Computed values

a CsCl-type ScCu(110) slab (4.6 Å thin film) was studied in PBE, where its N(E) within ~0.2 eV of EF equals 1.052 states/eV per atom.

Within PBEsol, Y₃LuO₆ in Cm is found to have a theoretical Eg of 4.15 eV.

Within r2SCAN, Se replacing S in Li₃NbS₄ in P4̄3m (1-in-16 replacement) is found to have a cell parameter a of 6.058 angstrom and a mean distance between the dopant and its 4 nearest neighbours of 2.588 angstrom.

Within PBE+D3(BJ), zinc-blende InP in F-43m is found to have a theoretical Eg of 0.44 eV. Experiment gives InP (F-43m) a band gap of 1.35 eV (sphalerite, at Γ).

A neutral Ge vacancy in Si4GeC3 in P-43m (32-atom cell, from the pure elements) was studied in PBE, where its energy of formation equals 1.07 eV.

Within PBE, P replacing Si (site 4 of 8) in SnGe₃Si₈ in P3m1 (1-in-24 replacement) is found to have a theoretical occupied-unoccupied gap of 0.000 eV.

F substituting for H (next to 2 Ga, 2 H and 1 Zr) in ZrGaH3 in C2/c (1 in 18) was studied in PBE (remark: doubtful: it includes the strain energy of another functional's geometry), where its ΔE_sub equals -3.09 eV.

Within MACE-MPA-0+D3(BJ) (machine-learned potential), an ordered CdS₀.₂₅Se₀.₂₅Te₀.₅(010) slab in Cm (11.0 Å thin film) is found to have a surface energy σ of 0.35 J m⁻².

Within PBEsol, a B1 zirconium mononitride(001) slab (11.4 Å thin film) is found to have a work function Φ of 2.38 eV. Experiment gives ZrN (Fm-3m) a work function of 3.9 eV.

Within PBEsol, a tetragonal Ba-122(101) slab (11.2 Å thin film) (remark: doubtful: a missing or small moment may come from starting with too little spin, or none) is found to have a surface energy σ of 1.41 J m⁻².

Within PBE+D3(BJ), a sheet of TaSnS₃Se in Pm (1 ML) is found to have a ΔEf of -0.62 eV/atom.

O substituting for F in CrF2 in P21/c (under -1.2% of biaxial strain in the (100) plane, 12.5% O) was studied in PBE0, where its theoretical largest gap near EF equals 2.639 eV, its theoretical occupied-unoccupied gap equals 2.639 eV, its total magnetization of the cell equals 15 Bohr magnetons and its max. atomic spin moment ms equals 3.100 Bohr magnetons.

The (100) surface of BPS4 in I-4 (7.9 Å film) was studied in PBE0@PBE, where its electron affinity χ equals 2.82 eV.

Sc replacing Zr in ordered Hf₀.₅Zr₀.₅N in P3̄m1 (1-in-8 replacement) was studied in PET-OMat-S (machine-learned potential), where its ΔE_sub equals -0.24 eV.

A neutral N antisite on the C site in Hf₂CN in R3̄m (calculated in a cell of 28 atoms) was studied in PW91, where its N(E) within ~0.4 eV of EF equals 0.234 states/eV per atom.

Within PBE+D4, an InGaS₃(101̄0) slab in R32 (5.6 Å thin film) is found to have an ionization potential of 6.19 eV.

Within PET-MAD-S 1.6 (machine-learned potential), Si₂CGe in P3m1 is found to have a volume of 15.1 Å³/atom.

Within RPBE, the (100) face of titanium(II) selenide (TiSe) in Pnma (16.0 Å thin film) (remark: doubtful: the cells may differ in a second way, such as a distortion that only some of them made, so their differences needn't come from the stated change) is found to have a work function Φ of 4.59 eV.

Within PBE, Na replacing Ca in CaMgF₄ in P4/mmm (1-in-4 replacement) is found to have a total magnetization of the cell of 0.913 Bohr magnetons and a max. atomic spin moment ms of 0.056 Bohr magnetons.

Within PBE, a BiVN₂F₂(010) slab in Cmmm (7.5 Å thin film) is found to have a surface energy σ of 0.10 J m⁻².

an ordered Ge₀.₇₅Si₀.₂₅(112̄0) slab in R3m (H-passivated thin film, t = 9.8 Å) was studied in HSE06@PBE, where its theoretical Eg equals 1.60 eV.

Within PBEsol, a GaAl₂As₃(112̄0) slab in P3m1 (10.1 Å thin film) is found to have an electron affinity χ of 4.54 eV.

Within PBE, neutral N in an interstitial position in ordered Sr₀.₂₅Ca₀.₇₅Pb₃ in Im3̄m (calculated in a cell of 32 atoms) (remark: doubtful) is found to have a N(E) within ~0.4 eV of EF of 0.625 states/eV per atom.

The (100) surface of GaAl4Sb5 in Imm2 (4.4 Å film) was studied in r2SCAN, where its theoretical smallest direct gap equals 1.693 eV. In the lab, Al0.8Ga0.2Sb (alloy, F-43m) shows a band gap of 1.49 eV (300 K, cast ingot, p-type 8.6e17 to 2.8e18 cm-3, optical).

LiNbO3 in C2/m was studied in r2SCAN (remark: doubtful), where its harmonic average of the effective mass of holes over crystal directions equals 1.461 m_e.

I replacing Te (site 3 of 3) in tsumoite (bismuth monotelluride) (1-in-18 replacement) was studied in PET-OMAD-S (machine-learned potential) (remark: doubtful: it includes the strain energy of another functional's geometry), where its ΔE_sub equals -0.04 eV.

Rb2CaZnBr6 in Fm-3m was studied in PET-MAD-S 1.6 (machine-learned potential), where its polycrystalline shear modulus in the Voigt-Reuss-Hill approximation equals 12.38 GPa, its Hill Young's modulus EH equals 32.17 GPa, its elastic constant C11 equals 43.57 GPa, its elastic constant C12 equals 18.35 GPa, its elastic constant C44 equals 12.22 GPa and its largest normal-mode wavenumber at the simulation cell's Brillouin-zone center equals 209.9 cm-1.

Within PBEsol, TiSiO4 in Cmmm is found to have an electron effective mass of 0.82 m_e.

A neutral O interstitial in In3Ga2AlAs6 in Cm (36-atom cell) was studied in PBE, where its largest atomic shift in the host crystal equals 0.581 angstrom.

The (100) face of niobium disulphide (NbS₂) in P4₂/mnm (9.0 Å thin film) was studied in PBEsol, where its N(E) within ~0.2 eV of EF equals 0.886 states/eV per atom.

Within HSE06@PBE, the (001) surface of YGaO3 in C2/m (18.1 Å film) is found to have a theoretical smallest direct gap of 3.255 eV.

Within LDA, a CuPt-ordered Ga₀.₅Al₀.₅As(112̄0) slab (8.0 Å thin film) is found to have an ionization potential of 5.37 eV.